Computed values

[DFT (PBEsol)] Ag₂CoRhTe₈ in C2/m: bulk modulus B0 = 43 GPa
[DFT (r2SCAN)] Hf2ScN in P63/mmc, on the lattice of Hf2InN (remark: without LO-TO splitting): highest optical phonon frequency at Γ = 494 cm-1
[DFT (PBEsol)] NbPS in Immm: min. optical phonon freq. at Γ (imag. as negative) = 98.74 cm-1
[BLYP] AlAgCu2 in P2/m, on the lattice of NiAgCu2: electronic DOS in a window of about ±0.2 eV centered on the Fermi energy = 0.284 states/eV per atom, mean carrier speed at the Fermi energy = 9.388 10⁵ m/s
[hybrid DFT (HSE06)] Y3CuZrS7 in P63mc: min. optical phonon freq. at Γ (imag. as negative) = 12.69 cm-1
[DFT (r2SCAN)] GeMn₃ in P6₃/mmc (remark: doubtful): volume = 14.1 Å^3/atom
[DFT (r2SCAN)] CoNiSn₄ in R3̄m: min. optical phonon freq. at Γ (imag. as negative) = 79.88 cm-1
[DFT (LDA)] ordered AgSi₀.₅Sn₀.₅ in P4/mmm: formation energy from the elements = 0.23 eV per atom
[AM05] MnTe5 in P2/m: volume = 29.9 Å^3/atom
[DFT (r2SCAN)] AgInI4 in I-4 (remark: without LO-TO splitting): highest optical phonon frequency at Γ = 176 cm-1
[DFT (PBEsol)] AuInNi in Imma: electronic DOS in a window of about ±0.2 eV centered on the Fermi energy = 0.472 states/eV per atom, Hill-averaged shear modulus GH = 50.04 GPa, Young's modulus (Voigt–Reuss–Hill average) = 131.6 GPa, unscreened plasma energy averaged over polarisation directions = 3.208 eV, direction-averaged ρλ = 21.98 10⁻¹⁶ Ω m², Poisson's ratio (Voigt–Reuss–Hill average) = 0.315
[DFT (r2SCAN)] Cu2SO in Fmmm: mean bond length at the S site for 4-fold coordination = 2.190 Å